Q: What does r2SCAN on HSE06 geometries give for a nearest-neighbor Ga_Zn–Va_Zn pair in InGaZnO4 (P2/m, #10) (Ga and Zn ordered in rows, charge 0, spin 1/2, about Cs symmetry, nucleus: In with 6 O at 2.14 to 2.22 Å, 3.98 Å from the atom with the most spin) (remark: this charge is never the stable one)?
A: The quadrupolar coupling constant CQ of ¹¹⁵In is 147 MHz and the local spin population from Voronoi analysis is 0.000 electrons.

Task: estimate the DFT-HSE06 result for the point defect Ca_In in bixbyite In2O3 (Ia-3, #206) (charge 0, spin 1/2, on the In site with 6 O at a mean 2.18 Å, about C1 symmetry, nucleus: In with 6 O at 2.13 to 2.20 Å, 2.16 Å from the atom with the most spin) (remark: a lower, rearranged state exists).
Answer: quadrupolar coupling constant CQ of ¹¹⁵In -83.2 MHz, asymmetry parameter of the electric-field-gradient (EFG) tensor 0.48, local spin population from Voronoi analysis -0.009 electrons, site-projected net spin of s character (PAW sphere) -0.006 electrons and atomic p spin population ρp (PAW sphere) -0.007 electrons